Calculated properties

At the r2SCAN level, Ca2Cu(PO4)2 (C2/m) shows an elastic constant (C11) of 160 GPa, an elastic constant (C12) of 54.4 GPa, an elastic constant (C13) of 49.7 GPa, an elastic constant (C22) of 212 GPa, an elastic constant (C23) of 34.4 GPa and an elastic constant (C33) of 112 GPa.
According to r2SCAN+U, Cu7V6O19 (P-1) has an elastic constant (C45) of 11.9 GPa, an elastic constant (C46) of 6.4 GPa and an elastic constant (C56) of -2.2 GPa.
At the r2SCAN+rVV10 level, Lu2MnSe4 spinel shows a nearest neighbours (Mn–Se) of 2.54 Å and a nearest neighbours (Lu–Se) of 2.79 Å.
According to r2SCAN, Ta2CuP (P21/m) has an electrons per atom (filled shells, Ta 5d) of 4.3, a band centre from the Fermi level (filled shells, Ta 5d) of -3.06 eV, an electrons per atom (filled shells, Cu 3d) of 9.5, a band centre from the Fermi level (filled shells, Cu 3d) of -4.59 eV, an electrons per atom (filled shells, P 3p) of 3.7 and a band centre from the Fermi level (filled shells, P 3p) of -5.83 eV.